H2O* dissociation to OH* + H* on O/Mo(110) with 15.2 O atoms/nm², 1.12 nm² surface supercell | rev-vdW-DF2 (remark: not checked against measurements; the surface itself rearranges) | reaction energy for separately adsorbed reactants and products 0.92 eV